Simulation summary

ωB97M-V/SMD//B3LYP-D4 predicts that the aqueous cleavage of the Al-As bond of AlCl2(H2O)-AsH2 (a cluster model of AlAs) by OH⁻ (3 further explicit waters, etchant at 1 mol/L, hydrolysis) (remark: this method missed its lab check; the metal has fewer neighbors than in many solids, so may react far more easily than its film; the metal may hold too few waters; ωB97M-V's barriers on metals are below measured ones) has a gas-phase electronic part of the Gibbs energy barrier at 25 °C of 110.6 kJ/mol, a continuum solvation part of the Gibbs energy barrier at 25 °C of -69.7 kJ/mol, a zero-point part of the Gibbs energy barrier at 25 °C of -4.6 kJ/mol, a thermal enthalpy part of the Gibbs energy barrier at 25 °C of -0.8 kJ/mol and an entropic (-TΔS) part of the Gibbs energy barrier at 25 °C of 0.7 kJ/mol.

ωB97M-V/SMD//B3LYP-D4 gives the aqueous oxidation of the Si-Si bond of SiH(OSiH3)2-SiH3 (a cluster model of silicon's native oxide) by H2O2 with HCl (3 further explicit waters, etchant at 1 mol/L, its parts already together, one-step oxidation) (remark: this method missed its lab check) a gas-phase electronic part of the Gibbs energy barrier at 25 °C of 68.4 kJ/mol, a continuum solvation part of the Gibbs energy barrier at 25 °C of -8.9 kJ/mol, a zero-point part of the Gibbs energy barrier at 25 °C of -1.3 kJ/mol, a thermal enthalpy part of the Gibbs energy barrier at 25 °C of -2.2 kJ/mol and an entropic (-TΔS) part of the Gibbs energy barrier at 25 °C of 61.3 kJ/mol.